{"formula": "monoclinic NaTiO(AsO4)", "sg": "#9", "xc": "DFT-r2SCAN", "volume per atom [Å^3/atom]": 12}
{"formula": "monoclinic K4PdH4Te", "sg": "#12", "xc": "DFT-r2SCAN", "total magnetic moment per atom [Bohr magnetons per atom]": 0.0}
{"formula": "Rb2Cu2TiSe4", "sg": "C222", "xc": "r2SCAN+rVV10", "volume per atom [Å^3/atom]": 25}
{"formula": "CsCu3O2", "sg": "P-3m1", "xc": "DD-r2SCANH with spin-orbit coupling", "smallest vertical gap relative to the band gap E_g, both from DD-r2SCANH [eV]": 0.27}
{"formula": "orthorhombic Zn2GaO2(BO3)", "sg": "#55", "xc": "DFT-r2SCAN", "m*_DOS,e [m_e]": 0.34, "effective electron mass m_n* in the direction of lowest mass [m_e]": 0.33, "heaviest principal electron mass [m_e]": 0.35, "splitting between the lowest and next conduction bands at the conduction band minimum [eV]": 1.77, "valence-band DOS effective mass [m_e]": 2.98, "effective hole mass m_h* along the direction of smallest mass [m_e]": 0.83}
{"formula": "rhombohedral Sr2CuSbI2", "sg": "#160", "xc": "r2SCAN+rVV10", "total magnetic moment per atom [Bohr magnetons per atom]": 0.0}
{"formula": "KSCN", "sg": "Pmn21", "xc": "DFT-r2SCAN", "maximum electromechanical coupling coefficient k_t² [%]": 1.0, "maximum longitudinal piezoelectric stress coefficient [C/m²]": 0.10, "largest thin-film transverse piezoelectric coefficient e31,f [C/m²]": 0.12, "maximum piezoelectric energy-harvesting FOM (e31,f)²/(ε_0ε_r) [GPa]": 0.4, "lowest eigenvalue of the piezoelectric strain tensor d_3jk (field along polar axis 3) [pC/N]": -5.7, "highest piezoelectric coupling k² for thickness-shear vibration [%]": 3.8}
{"formula": "orthorhombic LiGaTeCl2", "sg": "#31", "xc": "DFT-r2SCAN", "mean longitudinal optical phonon energy ħω_LO [meV]": 24}
{"formula": "orthorhombic Sr2FeO3", "sg": "#71", "xc": "DFT-r2SCAN", "m*_DOS,e [m_e]": 2.118, "effective electron mass m_n* in the direction of lowest mass [m_e]": 0.267, "heaviest principal electron mass [m_e]": 6.847, "splitting between the lowest and next conduction bands at the conduction band minimum [eV]": 0.53, "valence-band DOS effective mass [m_e]": 5.151, "effective hole mass m_h* along the direction of smallest mass [m_e]": 0.603}
{"formula": "rhombohedral KBa2NH2", "sg": "#166", "xc": "DFT-r2SCAN", "volume per atom [Å^3/atom]": 23}
{"formula": "tetragonal LaBiOSe2", "sg": "#129", "xc": "rev-vdW-DF2", "volume per atom [Å^3/atom]": 25}
{"formula": "orthorhombic PbSnS2", "sg": "#26", "xc": "r2SCAN+rVV10", "m_h* along the heaviest direction [m_e]": 1.30, "energy separation to the next band at the valence band maximum [eV]": 0.52, "smallest splitting between the lowest and next conduction bands near the conduction band minimum [eV]": 0.69, "minimum splitting between the top two valence bands near the VBM [eV]": 0.19, "mean conduction-band effective mass parallel to the layers [m_e]": 0.20}